DFT results

With r²SCAN, we obtain for an In atom (neighbours O at 2.04, 2.18, 2.24 and 2.30 Å; H at 1.81 Å; nearest metal In at 3.31 Å; 1.81 Å from the defect) at an O vacancy holding one H (charge +1; as H on metal; the missing O was bonded to 3 In; nearest metals In at 1.8 Å, In at 2.1 Å, In at 3.5 Å, In at 3.6 Å and In at 3.6 Å) in amorphous indium zinc oxide with an atomic In:Zn ratio of 2:1 (remark: not checked against measurements; a learned potential made the glass; includes a lasting rearrangement of the glass; without the cell's charged background, about 0.2 eV higher per unit of positive charge; with the core hole its sign may differ) an In 1s binding energy shift without final-state effects, relative to the In average in the defect-free film of 0.20 eV and an initial-state ΔBE(In 1s) vs. the same atom without the defect of 0.33 eV. With r²SCAN, we obtain for an In atom (bonded to 5 O; 3.65 Å from the defect) at interstitial H (charge -1; as H on metal; nearest metals Zn at 1.6 Å, In at 2.3 Å, In at 2.6 Å, Ga at 3.4 Å and In at 3.6 Å) in amorphous oxide with a metal composition of In:Ga:Zn = 2:2:1 (remark: not checked against measurements; a learned potential made the glass; usually not the lowest form at this charge; without the cell's charged background, about 0.2 eV higher per unit of positive charge; with the core hole its sign may differ) an In 1s binding energy shift without final-state effects, relative to the In average in the defect-free film of -0.08 eV and an initial-state ΔBE(In 1s) vs. the same atom without the defect of -0.04 eV. With r²SCAN, we obtain for an In atom (bonded to 4 O; to 6 O without the defect; 3.24 Å from the defect) at interstitial H (charge -1; as a hydroxyl; nearest metals Zn at 2.3 Å, Ga at 2.4 Å, Ga at 2.4 Å, In at 2.8 Å and In at 3.2 Å) in amorphous In-Ga-Zn oxide (In:Ga:Zn = 1:3:2) (remark: not checked against measurements; a learned potential made the glass; metals trap two of the electrons, and in HSE06 such forms are almost never as stable as charge +1; includes a lasting rearrangement of the glass; without the cell's charged background, about 0.2 eV higher per unit of positive charge; with the core hole its sign may differ) an In 1s binding energy shift without final-state effects, relative to the In average in the defect-free film of 0.81 eV and an initial-state ΔBE(In 1s) vs. the same atom without the defect of 1.12 eV. Calculations on an In atom (bonded to 5 O; 3.59 Å from the defect) at interstitial H (charge -1; as a hydroxyl; nearest metals Zn at 2.3 Å, Zn at 2.6 Å, In at 2.9 Å, In at 3.0 Å and In at 3.3 Å) in low-density amorphous InGaZnO4 (5.24 g/cm³) with r²SCAN (remark: not checked against measurements; a learned potential made the glass; metals trap two of the electrons, and in HSE06 such forms are almost never as stable as charge +1; without the cell's charged background, about 0.2 eV higher per unit of positive charge; with the core hole its sign may differ) yield an In 1s binding energy shift without final-state effects, relative to the In average in the defect-free film of 0.29 eV and an initial-state ΔBE(In 1s) vs. the same atom without the defect of -0.04 eV. Calculations on an In atom (neighbours O at 2.13, 2.13, 2.18, 2.20, 2.21 and 2.64 Å; nearest metal Ga at 3.04 Å) in amorphous indium gallium oxide with an atomic In:Ga ratio of 1:5 (no defects, quench #2) with r²SCAN (remark: not checked against measurements; a learned potential made the glass) yield an In 1s binding energy shift without final-state effects, relative to the In average in the defect-free film of 0.40 eV. Calculations on an In atom (bonded to 5 O; 3.56 Å from the defect) at interstitial H (charge -1; as H on metal; nearest metals Zn at 1.7 Å, Zn at 1.7 Å, Zn at 1.8 Å, Zn at 2.8 Å and In at 3.2 Å) in amorphous indium zinc oxide with an atomic In:Zn ratio of 1:2 with r²SCAN (remark: not checked against measurements; a learned potential made the glass; it may ionize in a larger cell; usually not the lowest form at this charge; without the cell's charged background, about 0.2 eV higher per unit of positive charge; with the core hole its sign may differ) yield an In 1s binding energy shift without final-state effects, relative to the In average in the defect-free film of -0.05 eV and an initial-state ΔBE(In 1s) vs. the same atom without the defect of -0.20 eV. With r²SCAN, we obtain for an In atom (bonded to 5 O; 3.57 Å from the defect) at an O vacancy (charge +2; the missing O was bonded to 1 In and 3 Zn; nearest metals Zn at 2.0 Å, In at 2.3 Å, Zn at 2.4 Å, Zn at 2.5 Å and In at 3.6 Å) in amorphous In-Ga-Zn oxide (In:Ga:Zn = 5:1:6) (remark: not checked against measurements; a learned potential made the glass; without the cell's charged background, about 0.2 eV higher per unit of positive charge; with the core hole its sign may differ) an In 1s binding energy shift without final-state effects, relative to the In average in the defect-free film of 0.23 eV and an initial-state ΔBE(In 1s) vs. the same atom without the defect of 0.24 eV. Calculations on an In atom (bonded to 6 O; 3.51 Å from the defect) at an O vacancy holding one H (charge +1; as H on metal; the missing O was bonded to 3 In and 1 Zn; nearest metals In at 2.0 Å, In at 2.2 Å, Zn at 2.2 Å, In at 2.7 Å and In at 3.5 Å) in amorphous oxide with a metal composition of In:Ga:Zn = 5:1:3 with r²SCAN (remark: not checked against measurements; a learned potential made the glass; without the cell's charged background, about 0.2 eV higher per unit of positive charge; with the core hole its sign may differ) yield an In 1s binding energy shift without final-state effects, relative to the In average in the defect-free film of -0.05 eV and an initial-state ΔBE(In 1s) vs. the same atom without the defect of -0.02 eV. With r²SCAN, we obtain for an In atom (bonded to 6 O and 1 H; to 6 O without the defect; 1.98 Å from the defect) at interstitial H (charge -1; as H on metal; nearest metals Zn at 1.6 Å, In at 2.0 Å, In at 2.4 Å, Zn at 2.8 Å and Ga at 3.7 Å) in amorphous oxide with a metal composition of In:Ga:Zn = 2:1:1 (remark: not checked against measurements; a learned potential made the glass; usually not the lowest form at this charge; includes a lasting rearrangement of the glass; without the cell's charged background, about 0.2 eV higher per unit of positive charge; with the core hole its sign may differ) an In 1s binding energy shift without final-state effects, relative to the In average in the defect-free film of 0.42 eV and an initial-state ΔBE(In 1s) vs. the same atom without the defect of 0.34 eV. Calculations on an In atom (bonded to 6 O; 2.59 Å from the defect) at interstitial H (charge -1; as a hydroxyl; nearest metals In at 2.5 Å, Ga at 2.5 Å, In at 2.6 Å, In at 2.6 Å and In at 2.9 Å) in amorphous indium gallium oxide with an atomic In:Ga ratio of 2:1 with r²SCAN (remark: not checked against measurements; a learned potential made the glass; it may ionize in a larger cell; metals trap two of the electrons, and in HSE06 such forms are almost never as stable as charge +1; includes a lasting rearrangement of the glass; without the cell's charged background, about 0.2 eV higher per unit of positive charge; with the core hole its sign may differ) yield an In 1s binding energy shift without final-state effects, relative to the In average in the defect-free film of -0.26 eV and an initial-state ΔBE(In 1s) vs. the same atom without the defect of 0.17 eV. Calculations on an In atom (bonded to 5 O; 3.12 Å from the defect) at interstitial H (charge +1; as a hydroxyl; nearest metals In at 2.6 Å, In at 2.6 Å, In at 2.7 Å, In at 3.1 Å and In at 3.3 Å) in amorphous In-Ga-Zn oxide (In:Ga:Zn = 3:1:2) with r²SCAN (remark: not checked against measurements; a learned potential made the glass; without the cell's charged background, about 0.2 eV higher per unit of positive charge; with the core hole its sign may differ) yield an In 1s binding energy shift without final-state effects, relative to the In average in the defect-free film of 0.17 eV and an initial-state ΔBE(In 1s) vs. the same atom without the defect of -0.01 eV. Calculations on an In atom (neighbours O at 2.08, 2.09, 2.11, 2.13 and 2.16 Å; nearest metal Zn at 3.12 Å; 2.65 Å from the defect) at interstitial H (charge +1; as a hydroxyl; nearest metals Zn at 2.4 Å, In at 2.5 Å, Zn at 2.6 Å, In at 2.7 Å and Zn at 2.7 Å) in amorphous indium zinc oxide with an atomic In:Zn ratio of 1:1 with r²SCAN (remark: not checked against measurements; a learned potential made the glass; includes a lasting rearrangement of the glass; without the cell's charged background, about 0.2 eV higher per unit of positive charge; with the core hole its sign may differ) yield an In 1s binding energy shift without final-state effects, relative to the In average in the defect-free film of 0.06 eV and an initial-state ΔBE(In 1s) vs. the same atom without the defect of 0.30 eV. Calculations on an In atom (with a share of the trapped electrons; neighbours O at 2.18, 2.25, 2.25 and 2.26 Å; nearest metal In at 3.08 Å; 1.91 Å from the defect) at an O vacancy holding one H (charge -1; as H on metal; the missing O was bonded to 3 In; nearest metals In at 1.8 Å, In at 1.9 Å, In at 2.2 Å, In at 3.5 Å and In at 3.5 Å) in a-In2O3 with r²SCAN (remark: not checked against measurements; a learned potential made the glass; it may ionize in a larger cell; metals trap two of the electrons, and in HSE06 such forms are almost never as stable as charge +1; without the cell's charged background, about 0.2 eV higher per unit of positive charge; with the core hole its sign may differ) yield an In 1s binding energy shift without final-state effects, relative to the In average in the defect-free film of 0.39 eV and an initial-state ΔBE(In 1s) vs. the same atom without the defect of 0.15 eV. Calculations on an In atom (neighbours O at 2.09, 2.10, 2.12, 2.19, 2.30 and 2.30 Å; nearest metal Zn at 3.03 Å; 2.33 Å from the defect) at interstitial H (charge +1; as a hydroxyl; nearest metals In at 2.3 Å, Zn at 2.5 Å, In at 2.6 Å, Zn at 3.0 Å and In at 3.1 Å) in amorphous oxide with a metal composition of In:Ga:Zn = 2:1:3 with r²SCAN (remark: not checked against measurements; a learned potential made the glass; without the cell's charged background, about 0.2 eV higher per unit of positive charge; with the core hole its sign may differ) yield an In 1s binding energy shift without final-state effects, relative to the In average in the defect-free film of -0.56 eV and an initial-state ΔBE(In 1s) vs. the same atom without the defect of 0.38 eV. Calculations on an In atom (neighbours O at 2.12, 2.15, 2.16, 2.22, 2.38 and 2.63 Å; nearest metal Ga at 3.00 Å; 2.86 Å from the defect) at an O vacancy (charge +2; the missing O was bonded to 3 In; nearest metals In at 2.4 Å, In at 2.6 Å, In at 2.9 Å, In at 2.9 Å and Zn at 3.2 Å) in amorphous oxide with a metal composition of In:Ga:Zn = 10:1:1 with r²SCAN (remark: not checked against measurements; a learned potential made the glass; without the cell's charged background, about 0.2 eV higher per unit of positive charge; with the core hole its sign may differ) yield an In 1s binding energy shift without final-state effects, relative to the In average in the defect-free film of 1.04 eV and an initial-state ΔBE(In 1s) vs. the same atom without the defect of 0.66 eV. With r²SCAN, we obtain for an In atom (bonded to 6 O; 3.45 Å from the defect) at an O vacancy holding two H (charge 0; as two H on metals; the missing O was bonded to 3 In; nearest metals In at 2.1 Å, In at 2.1 Å, In at 2.1 Å, Ga at 3.2 Å and Zn at 3.7 Å) in amorphous oxide with a metal composition of In:Ga:Zn = 1:2:1 (remark: not checked against measurements; a learned potential made the glass; with the core hole its sign may differ) an In 1s binding energy shift without final-state effects, relative to the In average in the defect-free film of -0.11 eV and an initial-state ΔBE(In 1s) vs. the same atom without the defect of 0.20 eV. With r²SCAN, we obtain for an In atom (with a share of the trapped electrons; neighbours O at 2.18, 2.21, 2.24 and 2.30 Å; nearest metal Zn at 2.70 Å; 3.6 Å from the defect) at interstitial H (charge -1; as a hydroxyl; nearest metals Zn at 2.3 Å, Zn at 2.4 Å, Zn at 2.5 Å, Zn at 2.7 Å and Zn at 2.9 Å) in amorphous indium zinc oxide with an atomic In:Zn ratio of 1:3 (remark: not checked against measurements; a learned potential made the glass; it may ionize in a larger cell; metals trap two of the electrons, and in HSE06 such forms are almost never as stable as charge +1; includes a lasting rearrangement of the glass; without the cell's charged background, about 0.2 eV higher per unit of positive charge; with the core hole its sign may differ) an In 1s binding energy shift without final-state effects, relative to the In average in the defect-free film of 0.14 eV and an initial-state ΔBE(In 1s) vs. the same atom without the defect of 0.42 eV. With r²SCAN, we obtain for an In atom (with a share of the trapped electrons; neighbours O at 2.06, 2.11 and 2.41 Å; nearest metal Zn at 2.57 Å; 2.63 Å from the defect) at interstitial H (charge -1; as a hydroxyl; nearest metals Zn at 2.4 Å, Zn at 2.4 Å, In at 2.6 Å, Zn at 2.7 Å and Zn at 2.7 Å) in amorphous oxide with a metal composition of In:Ga:Zn = 1:3:6 (remark: not checked against measurements; a learned potential made the glass; metals trap two of the electrons, and in HSE06 such forms are almost never as stable as charge +1; without the cell's charged background, about 0.2 eV higher per unit of positive charge; with the core hole its sign may differ) an In 1s binding energy shift without final-state effects, relative to the In average in the defect-free film of 0.17 eV and an initial-state ΔBE(In 1s) vs. the same atom without the defect of -0.29 eV. With r²SCAN, we obtain for an In atom (bonded to 6 O; 3.54 Å from the defect) at interstitial H (charge -1; as H on metal; nearest metals Ga at 1.6 Å, Ga at 2.0 Å, Ga at 2.8 Å, In at 3.2 Å and In at 3.2 Å) in amorphous indium gallium oxide with an atomic In:Ga ratio of 1:1 (remark: not checked against measurements; a learned potential made the glass; usually not the lowest form at this charge; without the cell's charged background, about 0.2 eV higher per unit of positive charge; with the core hole its sign may differ) an In 1s binding energy shift without final-state effects, relative to the In average in the defect-free film of 0.24 eV and an initial-state ΔBE(In 1s) vs. the same atom without the defect of -0.02 eV. Calculations on an In atom (bonded to 5 O; 3.67 Å from the defect) at an O vacancy (charge +2; the missing O was bonded to 1 In and 2 Ga; nearest metals In at 2.2 Å, Ga at 2.2 Å, Ga at 2.3 Å, In at 3.4 Å and Zn at 3.4 Å) in amorphous In-Ga-Zn oxide (In:Ga:Zn = 2:3:1) with r²SCAN (remark: not checked against measurements; a learned potential made the glass; without the cell's charged background, about 0.2 eV higher per unit of positive charge; with the core hole its sign may differ) yield an In 1s binding energy shift without final-state effects, relative to the In average in the defect-free film of 0.63 eV and an initial-state ΔBE(In 1s) vs. the same atom without the defect of 0.18 eV. With r²SCAN, we obtain for an In atom (bonded to 4 O; to 5 O without the defect; 2.57 Å from the defect) at an O vacancy (charge 0; the missing O was bonded to 4 In; nearest metals In at 2.1 Å, In at 2.2 Å, In at 2.6 Å, In at 2.7 Å and Zn at 3.3 Å) in amorphous In-Zn oxide (In:Zn = 5:1) (remark: not checked against measurements; a learned potential made the glass; the structure isn't a minimum in HSE06; with the core hole its sign may differ) an In 1s binding energy shift without final-state effects, relative to the In average in the defect-free film of 0.35 eV and an initial-state ΔBE(In 1s) vs. the same atom without the defect of 0.13 eV. With r²SCAN, we obtain for an In atom (bonded to 6 O and 1 H; to 6 O without the defect; 2.40 Å from the defect) at an O vacancy holding two H (charge 0; as two H on metals; the missing O was bonded to 2 In and 1 Zn; nearest metals In at 2.0 Å, Zn at 2.3 Å, In at 2.4 Å, Ga at 2.8 Å and Ga at 3.4 Å) in amorphous oxide with a metal composition of In:Ga:Zn = 3:2:1 (remark: not checked against measurements; a learned potential made the glass; with the core hole its sign may differ) an In 1s binding energy shift without final-state effects, relative to the In average in the defect-free film of 0.49 eV and an initial-state ΔBE(In 1s) vs. the same atom without the defect of 0.24 eV. With r²SCAN, we obtain for an In atom (bonded to 6 O; 3.21 Å from the defect) at interstitial H (charge -1; as H on metal; nearest metals Zn at 1.7 Å, In at 2.0 Å, Zn at 2.4 Å, Ga at 3.2 Å and In at 3.2 Å) in amorphous oxide with a metal composition of In:Ga:Zn = 4:2:3 (remark: not checked against measurements; a learned potential made the glass; usually not the lowest form at this charge; without the cell's charged background, about 0.2 eV higher per unit of positive charge; with the core hole its sign may differ) an In 1s binding energy shift without final-state effects, relative to the In average in the defect-free film of -0.11 eV and an initial-state ΔBE(In 1s) vs. the same atom without the defect of -0.25 eV. Calculations on an In atom (bonded to 5 O; to 6 O without the defect; 2.53 Å from the defect) at an O vacancy (charge 0; the missing O was bonded to 3 In and 1 Ga; nearest metals In at 1.9 Å, In at 2.2 Å, In at 2.5 Å, Ga at 3.1 Å and Ga at 3.5 Å) in amorphous In-Ga oxide (In:Ga = 3:1) with r²SCAN (remark: not checked against measurements; a learned potential made the glass; it may ionize in a larger cell; includes a lasting rearrangement of the glass; with the core hole its sign may differ) yield an In 1s binding energy shift without final-state effects, relative to the In average in the defect-free film of 0.30 eV and an initial-state ΔBE(In 1s) vs. the same atom without the defect of 0.24 eV. Calculations on an In atom (bonded to 5 O; 3.57 Å from the defect) at interstitial H (charge -1; as H on metal; nearest metals Ga at 1.5 Å, Ga at 2.3 Å, Zn at 2.5 Å, Zn at 3.0 Å and Ga at 3.1 Å) in amorphous oxide with a metal composition of In:Ga:Zn = 1:1:4 with r²SCAN (remark: not checked against measurements; a learned potential made the glass; usually not the lowest form at this charge; without the cell's charged background, about 0.2 eV higher per unit of positive charge; with the core hole its sign may differ) yield an In 1s binding energy shift without final-state effects, relative to the In average in the defect-free film of -0.27 eV and an initial-state ΔBE(In 1s) vs. the same atom without the defect of -0.44 eV. With r²SCAN, we obtain for an In atom (bonded to 5 O; to 6 O without the defect; 3.78 Å from the defect) at an O vacancy holding one H (charge +1; as H on metal; the missing O was bonded to 3 In and 1 Ga; nearest metals Ga at 1.7 Å, In at 2.3 Å, In at 2.6 Å, In at 2.7 Å and In at 3.3 Å) in amorphous oxide with a metal composition of In:Ga:Zn = 3:1:1 (remark: not checked against measurements; a learned potential made the glass; without the cell's charged background, about 0.2 eV higher per unit of positive charge; with the core hole its sign may differ) an In 1s binding energy shift without final-state effects, relative to the In average in the defect-free film of 0.04 eV and an initial-state ΔBE(In 1s) vs. the same atom without the defect of -0.18 eV. Calculations on an In atom (bonded to 5 O; 2.63 Å from the defect) at interstitial H (charge -1; as a hydroxyl; nearest metals In at 2.6 Å, In at 2.7 Å, Ga at 2.9 Å, Ga at 3.0 Å and Ga at 3.2 Å) in amorphous In-Ga oxide (In:Ga = 1:2) with r²SCAN (remark: not checked against measurements; a learned potential made the glass; metals trap two of the electrons, and in HSE06 such forms are almost never as stable as charge +1; includes a lasting rearrangement of the glass; without the cell's charged background, about 0.2 eV higher per unit of positive charge; with the core hole its sign may differ) yield an In 1s binding energy shift without final-state effects, relative to the In average in the defect-free film of -0.22 eV and an initial-state ΔBE(In 1s) vs. the same atom without the defect of -0.33 eV. Calculations on an In atom (bonded to 6 O; 2.88 Å from the defect) at interstitial H (charge -1; as a hydroxyl; nearest metals Ga at 2.3 Å, In at 2.4 Å, In at 2.6 Å, Zn at 2.7 Å and In at 2.9 Å) in amorphous oxide with a metal composition of In:Ga:Zn = 2:1:2 with r²SCAN (remark: not checked against measurements; a learned potential made the glass; metals trap two of the electrons, and in HSE06 such forms are almost never as stable as charge +1; without the cell's charged background, about 0.2 eV higher per unit of positive charge; with the core hole its sign may differ) yield an In 1s binding energy shift without final-state effects, relative to the In average in the defect-free film of -0.25 eV and an initial-state ΔBE(In 1s) vs. the same atom without the defect of 0.24 eV. Calculations on an In atom (bonded to 5 O and 1 H; to 5 O without the defect; 2.22 Å from the defect) at an O vacancy holding one H (charge +1; as H on metal; the missing O was bonded to 1 In, 1 Ga and 2 Zn; nearest metals Zn at 1.9 Å, Ga at 1.9 Å, In at 2.2 Å, Zn at 2.4 Å and In at 3.4 Å) in amorphous In-Ga-Zn oxide (In:Ga:Zn = 1:1:2) with r²SCAN (remark: not checked against measurements; a learned potential made the glass; without the cell's charged background, about 0.2 eV higher per unit of positive charge; with the core hole its sign may differ) yield an In 1s binding energy shift without final-state effects, relative to the In average in the defect-free film of 0.15 eV and an initial-state ΔBE(In 1s) vs. the same atom without the defect of 0.08 eV. With r²SCAN, we obtain for an In atom (bonded to 5 O; 3.87 Å from the defect) at an O vacancy (charge 0; the missing O was bonded to 3 Ga; nearest metals Ga at 1.5 Å, Ga at 1.7 Å, Ga at 2.3 Å, Ga at 3.1 Å and Zn at 3.1 Å) in amorphous In-Ga-Zn oxide (In:Ga:Zn = 1:4:1) (remark: not checked against measurements; a learned potential made the glass; with the core hole its sign may differ) an In 1s binding energy shift without final-state effects, relative to the In average in the defect-free film of 0.42 eV and an initial-state ΔBE(In 1s) vs. the same atom without the defect of 0.19 eV.